Simulation summary

When the etch step *W + *Br → WBr(g) (the W is an adatom, and takes Br from the terrace) on W(110) + 0.9 Br nm⁻² (terrace) (1.13 nm² cell) is calculated with rev-vdW-DF2//r2SCAN+rVV10 (remark: not checked against measurements; the open-shell product is less sure), the E_rxn to the isolated products is 7.56 eV, the reaction energy of the product desorption step is 7.23 eV and the desorption energy of the gaseous product from its lowest adsorbed form found is 7.36 eV.